Formula, System, Method, Remark, Energy relative to F on the surface [eV]
F in a subsurface interstitial site below the N-terminated (10-11) face of TaN in the ε phase, "8 F adatoms per cell (9.5 nm⁻²), the most weakly bound one moved to its preferred site between 2.15 and 4.3 Å deep while the rest remain adsorbed", r2SCAN+rVV10 on rescaled rev-vdW-DF2 geometries, the same calculation in rev-vdW-DF2 missed its lab check on pure metals, 2.64
subsurface interstitial F under the Si-terminated NiSi2(111) surface, "the most weakly bound atom of an adsorbed layer of 5.9 F atoms/nm² (3 per cell), with the others left on the surface, most stable site up to 2.58 Å deep", rev-vdW-DF2, this method missed its lab check on pure metals, 3.11